Computed values

At the transition-state theory on optB88-vdW//r2SCAN+rVV10 (no better than guessing on published processes) level, the initial uptake of bis(cyclopentadienyl)ruthenium after the inhibitor aniline (100 Pa; a layer with a one-molecule gap in each cell wherever it stays) on bare TiN(100) surface versus an amorphous SiO2 surface with 4.1 OH per nm² (P_prec = 10 Pa) (remark: r2SCAN+rVV10 missed its lab check on sticking probabilities; first steps on ideal surfaces, not a film's selectivity; one patch of a glass that a learned potential made; the slab has a lower form; this approach missed its lab check on selectivity; uptake on TiN(100) is rough) shows a decades of uptake selectivity, TiN(100) over SiO2, at 150 °C of 14.4 and a decades of uptake selectivity, TiN(100) over SiO2, at 350 °C of 8.2.
According to r²SCAN, an O atom (neighbours Ga at 1.84 Å (which has 3 O), Zn at 1.88 Å (4 O), In at 2.15 Å (6 O), In at 2.61 Å (7 O); 2.95 Å from the defect) at an O vacancy (charge +1; the missing O was bonded to 1 In, 2 Ga and 1 Zn; nearest metals Ga at 1.8 Å, Ga at 1.9 Å, In at 2.7 Å, Zn at 2.9 Å and Zn at 3.7 Å) in amorphous InGaZnO4 of low density (5.24 g/cm³) (remark: not checked against measurements; a learned potential made the glass; this form is never the stable one in HSE06) has an A_iso(¹⁷O) of -47.8 MHz, a principal value of A(¹⁷O) with the smallest magnitude of -36.2 MHz, a principal value of A(¹⁷O) with the second-largest magnitude of -36.4 MHz and a principal ¹⁷O HFCC (largest in magnitude) of -70.8 MHz.
According to transition-state theory on r2SCAN+rVV10 (no better than guessing on published processes), the initial uptake of MoCl5 after the inhibitor 3-hexyne (100 Pa; a layer with a one-molecule gap in each cell wherever it stays) on clean platinum (111) versus OH-terminated amorphous SiO2 (4.1 OH/nm²) (P_prec = 10 Pa) (remark: this method missed its lab check on sticking probabilities; first steps on ideal surfaces, not a film's selectivity; one patch of a glass that a learned potential made; the limits are for a further step that takes 1 s or no time; the slab has a lower form; this approach missed its lab check on selectivity; uptake on Pt(111) is rough; uptake on SiO2 may be too low) has a minimum log10 ratio of the uptake rate on Pt(111) to that on SiO2 at 400 °C of -2.9, a minimum log10 ratio of the uptake rate on Pt(111) to that on SiO2 at 550 °C of -4.8, a log10(uptake rate on Pt(111) / uptake rate on SiO2) at 400 °C, upper limit of 1.8 and a log10(uptake rate on Pt(111) / uptake rate on SiO2) at 550 °C, upper limit of 2.2.
At the rev-vdW-DF2 level, AlH(iPr-amd) adsorbed on Cu(111) (iPr-amd: N,N'-diisopropylacetamidinate) shows a length of the Al–H bond in the adsorbed state of 1.77 Å.
At the RPBE//rev-vdW-DF2 level, SiCl3I* decomposition to SiCl2I* + Cl* on the Si termination of C49-TiSi2(021) in the a < c < b cell setting (remark: the reactant is unbound in this method, so this means little) shows a forward activation barrier from the adsorbed reactant of 0.89 eV.
At the PBEsol on rescaled r2SCAN geometries level, the substitutional-interstitial W-O pair (W on the Al site) in Al in Fm-3m (108-atom host supercell) (remark: not checked against measurements; takes r2SCAN's k-mesh correction, which is too large for this functional; may not be converged with the k-mesh) shows a binding energy Eb in the most energetically favorable arrangement identified (positive values indicate attraction) of 0.083 eV.
At the scalar-relativistic CCSD(T) level, an isolated pair of neutral Sc and Nb atoms (lowest electronic state found, spin-unrestricted) (remark: unlike r2SCAN's) shows a net number of unpaired spins at a separation of 1.6 Å of 2 and a net number of unpaired spins at a separation of 1.8 Å of 2.
At the ωB97M-V/C-PCM//B3LYP-D4 with no outer waters and a literature proton hydration energy level, the aqueous equilibrium [Cu(C2H5O7P2)(H2O)4]⁻ ⇌ [Cu(C2H5O7P2)(OH)(H2O)2]²⁻ + H2O + H⁺ (ligand, in any protonation state: 1-hydroxyethane-1,1-diphosphonate) (remark: the same calculation in ωB97M-V/SMD missed its lab check) shows an acid ionization constant (pK_a) at 25 °C of 4.0.
At the LAK + Boltzmann transport level, hcp Ru(11-20) roughened by 0.75 monolayer of its own atoms on random lattice sites (averaged over 2 configurations, surface cell area 80 Å²) (remark: the same calculation in r2SCAN missed its lab check) shows a fraction of drift momentum lost in surface scattering, 1 - p (0 if specular) of 0.805, a surface-scattering contribution to the resistivity–thickness product per surface, thick-film limit, averaged over current directions of 6.18 μΩ cm nm, a Δρ·d per surface, thick-film limit, I ∥ [0001] of 3.53 μΩ cm nm and a Δρ·d per surface, thick-film limit, I ∥ [1-100] of 8.83 μΩ cm nm.
At the rev-vdW-DF2//r2SCAN+rVV10 level, ZnEt2 adsorbed on fluorinated bixbyite In2O3(111), with 3.4 bridging F per nm² (coverage 0.56 per nm², reacted: split into ZnC2H5 (on F and O) and C2H5 (on O), 1 Zn-C bond opened) (remark: not checked against measurements; electrons probably enter the slab's conduction band, so it's sensitive to the cell and method; other products may be lower) shows a reactive adsorption energy E_ads vs. gas-phase adsorbate (more negative = stronger binding) of -1.76 eV.
According to ωB97M-V/SMD//B3LYP-D4, the HF-promoted hydrolytic cleavage of the Ge–F bond in the [GeF4-F]⁻ anion in water (associative pathway, 3 additional explicit waters, etchant concentration 1 mol/L) (remark: this method missed its lab check) has a gas-phase electronic term ΔE‡_gas of the Gibbs energy of activation at 25 °C of -20.7 kJ/mol, a continuum solvation term of the activation Gibbs energy ΔG‡ at 25 °C of 93.2 kJ/mol, a zero-point energy contribution to the Gibbs free energy of activation at 25 °C of -8.9 kJ/mol, a thermal enthalpy term in the activation free energy at 25 °C of -2.5 kJ/mol and an activation entropy term −TΔS‡ at 25 °C of 3.3 kJ/mol.
According to PBEsol at r2SCAN's lattice, a defect pair of a substitutional bismuth atom and a substitutional carbon atom in c-Si (charge 0, C3v symmetry, local vibrational mode: the only one, 2-fold degenerate) has a harmonic vibrational frequency (64-site supercell, single k-point) of 689 1/cm.
At the harmonic transition-state theory on optB88-vdW//rev-vdW-DF2 level, CpTiCl3* + AlI2* → CpTiCl2* + AlClI2* on the Al-terminated Al3Ti(110) surface (remark: the same calculation in rev-vdW-DF2 missed its lab check on barriers; the program warned about an electronic state; the path may rise further; only an estimate, as no saddle converged) shows a log10 of the forward reaction rate per site in s⁻¹ at unit coverages and 200 °C of 10.9, a log10 of the forward reaction rate per site in s⁻¹ at unit coverages and 300 °C of 11.1, a log10 of the forward reaction rate per site in s⁻¹ at unit coverages and 400 °C of 11.3 and a log10 of the backward rate constant in site⁻¹ s⁻¹ at 300 °C and unit coverages of 4.7.
According to binary-encounter-Bethe (BEB) theory on Hartree-Fock orbitals with an ωB97M-V threshold, gaseous BF3(OMe2) (name: (dimethyl ether)trifluoroboron) (remark: not checked against measurements) has a 200 eV total electron ionisation (EI) cross-section of 9.42 Å², a 500 eV total electron ionisation (EI) cross-section of 6.05 Å² and a 1000 eV total electron ionisation (EI) cross-section of 3.81 Å².
According to B2GP-PLYP-D3(BJ)//ωB97X-D3(BJ), gaseous H2Se (name: hydrogen selenide) (remark: not checked against measurements) has an adiabatic IE of 9.71 eV.
According to ωB97M-V/SMD//B3LYP-D4 with no outer waters, the [Al(C2O4)(OH)(H2O)3] species in an aqueous medium (octahedral, singlet, ligand bound by 2 carboxyl O; ligand, in any protonation state: oxalate) has a net atomic charge of aluminum from intrinsic atomic orbitals of 1.48 e, an intrinsic atomic orbital charge on the oxalate ligand of -1.46 e, an average IAO charge per water ligand of 0.20 e, a net IAO charge on coordinated hydroxide of -0.63 e and a most positive IAO partial charge among the hydrogen atoms of 0.447 e.
According to r2SCAN+rVV10, the etch step *Mg + *OH + HF(g) → *Mg-F + H2O(g) (HF turning OH into H2O; once the site has reacted with 1 HF) on bare (100)-oriented MgO substrate (cell area 1.41 nm²) (remark: not checked against measurements) has an E_ads of the reactant (negative if bound) of -1.33 eV and an E(separated products) − E(separated reactants) of -0.34 eV.
According to rev-vdW-DF2, the reaction AlHBr2* → AlHBr* + Br* on Al-terminated Al3Ta(110) (remark: this method puts whole depositions too far uphill) has a reaction energy at infinite separation of the adsorbed species of 0.55 eV.
According to r2SCAN-D4//ωB97X-D3(BJ), the gas-phase ion-pair formation e⁻ + BMe2(OAc) → BMe(OAc)⁺ + CH3⁻ + e⁻ (remark: not checked against measurements) has a thermochemical threshold Eth(0 K) of 9.93 eV.
At the ωB97M-V//ωB97X-D3(BJ) level, gaseous WSF (name: fluorosulfidotungsten) (remark: a ground state's spin is unsure) shows a change in anion energy upon geometry optimization from the neutral structure of -0.10 eV.
At the r2SCAN-D4/SMD//B3LYP-D4 level, the aqueous cleavage of the Si-O bond of Si(OH)2-O in the ring Si(OH)2O(Si(OH)2O)3 (a cluster model of SiO2) by water (helped by H3PO4) (associative pathway, 3 additional explicit waters, etchant concentration 1 mol/L) (remark: this method missed its lab check; the change with temperature is unreliable) shows a common logarithm of the transition-state theory (TST) rate per bond per second in 1 molar etchant at 80 °C of 1.2 and a common logarithm of the transition-state theory (TST) rate per bond per second in 1 molar etchant at 160 °C of 3.1.
According to binary-encounter-Bethe (BEB) theory on Hartree-Fock orbitals with an ωB97M-V threshold, gaseous PMe2(NCO) (name: (isocyanato)dimethylphosphine) (remark: not checked against measurements) has a maximum total ionisation cross section by electron impact of 12.8 Å² and an electron energy at the ionization cross section maximum of 78 eV.
At the DD-r2SCAN + one-dimensional multiphonon theory with HSE06 coupling level, a defect pair of boron incorporated on the silicon sublattice and the hydrogen interstitial in beta-Si3N4 (spin state with total moment 1 μB for defect charge -1 and 0 μB for defect charge -2, metastable form of the defect at charge -1) (remark: it has rearranged away from the named sites; one charge is never the lowest (negative U); the pair isn't bound at some charges; from an extrapolated curve; other routes probably dominate; such values missed their lab check badly, and real capture can be far faster) shows a direct nonradiative multiphonon hole capture cross section at T = 300 K, initial charge state -2 of 1.9e-18 cm².
At the B2GP-PLYP-D3(BJ)//ωB97X-D3(BJ) level, the gas-phase dissociative ionization e⁻ + SiH2(NSi2H6) → SiH(NSi2H6)⁺ + H + 2 e⁻ (remark: not checked against measurements) shows a thermochemical threshold Eth(0 K) of 10.30 eV.